Crystal & Symmetry & System & Theory & Remark & Result \\
\hline
Ti3MoCo2Si3 & Amm2, no. 38 & substitutional Mn on the Ti site (Mn_Ti) (site 2 of 2), 1/12 substitution & r²SCAN & - & DOS within ~0.4 eV of EF 0.554 states/eV per atom; spin polarization P close to the Fermi level 5.67 %; max. atomic spin moment ms 3.371 μB \\
Ni7Cu5 & Pmm2 & Al substituting for Ni (site 3 of 5), 1 in 21 & HSE12s & doubtful: the run may have ended in a false, metastable or unconverged electronic or spin state & DOS within ~0.4 eV of EF 0.227 states/eV per atom; spin polarization P close to the Fermi level -8.88 %; total magnetic moment per cell 19.06 μB; max. atomic spin moment ms 1.035 μB \\
Pd3Bi3Sb & R-3 & - & vdW-DF-C09 & - & DOS within ~0.4 eV of EF 0.470 states/eV per atom \\
hexagonal yttrium disilicide & - & substitutional Na on the Si site (Na_Si), 4.17% Na doping & HSE03 & - & DOS within ~0.4 eV of EF 0.419 states/eV per atom \\
Sc7Te & Cmcm, no. 63 & substitutional S on the Te site (S_Te), 1/4 substitution & HSE06 & - & DOS within ~0.4 eV of EF 0.851 states/eV per atom \\
Nb5Mn & P4/mmm, no. 123 & neutral Mn-site vacancy (V_Mn), simulation box of 24 atoms & r²SCAN & - & DOS within ~0.4 eV of EF 1.047 states/eV per atom \\
MgMnAu2 & P4/mmm, no. 123 & - & GAM & - & DOS within ~0.4 eV of EF 0.391 states/eV per atom; spin polarization P close to the Fermi level -30.14 %; max. atomic spin moment ms 4.090 μB \\
Y4ZnGa3 & Pmm2, no. 25 & neutral Ga-site vacancy (V_Ga) (site 1 of 3), simulation box of 32 atoms & r²SCAN & - & DOS within ~0.4 eV of EF 0.874 states/eV per atom \\